DFT (r2SCAN) run on β-Si3N4 (P63/m), Nb on Si's site, charge +1 finished: Nb–N interatomic distance (2 closest N neighbours) = 1.91 Å, Nb–N bond-stretching stiffness for each of the 2 N atoms closest to Nb = 21.8 eV/Å², niobium–nitrogen separation for the 3rd to 4th closest neighbouring nitrogen atoms = 1.92 Å, Nb–N bond-stretching force constant k (3rd–4th closest N atoms) = 20.0 eV/Å²